rev-vdW-DF2 predicts that the band of the scissor of CH2 bonded to C and N (mixed with the antisymmetric deformation of CH3 bonded to N; antisymmetric deformation of CH3 bonded to C; the lower in wavenumber of 2 such; one mode per cell) at the reacting site after the step O-H* + Hf(NEtMe)4 → O-Hf(NEtMe)3* + HNEtMe on amorphous SiO<sub>2</sub> surface model (OH coverage = 4.1 nm⁻²) (lateral cell size 1.5 nm²) (remark: not checked against measurements; one small patch, and a learned potential made the glass; the product may have lower forms) has a per-cell infrared absorption intensity for light polarized normal to the surface of 1.8 km/mol.

LAK on r2SCAN geometries gives an In atom (neighbours O at 2.11, 2.12, 2.17, 2.18, 2.24 and 2.51 Å; nearest metal Ga at 3.08 Å; 5.15 Å from the defect) at an O vacancy holding one H (charge 0; as H on metal; the missing O was bonded to 2 Ga and 1 Zn; nearest metals Zn at 1.8 Å, Ga at 1.9 Å, Ga at 1.9 Å, Zn at 3.2 Å and In at 3.3 Å) in am-InGaZnO<sub>4</sub> (remark: not checked against measurements; a learned potential made the glass; it may ionize in a larger cell; the isotropic part lacks core polarization; this form is never the stable one in HSE06) an isotropic ¹¹⁵In HFCC of 198 MHz, a smallest-magnitude eigenvalue of the In-115 hyperfine matrix of 194 MHz, an intermediate-magnitude principal value of the ¹¹⁵In hyperfine tensor of 194 MHz and an A<sub>max</sub>(¹¹⁵In) (hyperfine principal value of largest magnitude) of 207 MHz.